## Si(111), with one CH3 on each top Si atom, one impact of a neutral 50 eV Ar atom, incident along the normal, on a line that passes 1.03 Å from H 2.3 Å above the top and 1.30 Å from H 2.3 Å above the top, slab at 0 K, at the moment of the greatest force on the projectile
RPBE on r2SCAN geometries results
remark: not checked against measurements; one trajectory, not a mean
potential energy U, with U = 0 for the slab at rest and the projectile infinitely far away: 28.88 eV

## β-Si₃N₄ (0001) face with 6.0 NH₂/nm² plus 6.0 NH/nm², after 6.0/nm² of the NH₂ were swapped for F, one impact of a neutral 25 eV Ar atom, θi = 0°, b = 0.14 Å from H at +0.7 Å and 0.53 Å from N at −0.2 Å relative to the top, T_slab = 0 K, at max force on the projectile
PBEsol on r2SCAN geometries results
remark: not checked against measurements; one trajectory, not a mean
potential energy U, with U = 0 for the slab at rest and the projectile infinitely far away: 10.88 eV

## clean Si₀.₅Ge₀.₅(100)-p(2×2) surface with buckled dimers, one impact of a neutral 50 eV Ar atom, incident at 30° from the normal, on a line that passes 1.60 Å from Ge 1.5 Å below the top and 0.75 Å from Ge 2.9 Å below the top, slab at 0 K, at the moment of the greatest force on the projectile
PBEsol on r2SCAN geometries results
remark: not checked against measurements; one trajectory, not a mean
potential energy U, with U = 0 for the slab at rest and the projectile infinitely far away: 24.77 eV

## clean TiN(100), one impact of a neutral 25 eV Xe atom, incident along the normal, aimed at a point 0.1 Å from the highest Ti atom, on a line that passes 0.10 Å from Ti 0.2 Å below the top and 0.10 Å from N 2.2 Å below the top, slab at 0 K, at the moment of the greatest force on the projectile
PBEsol on r2SCAN geometries results
remark: not checked against measurements; one trajectory, not a mean
potential energy U, with U = 0 for the slab at rest and the projectile infinitely far away: 9.07 eV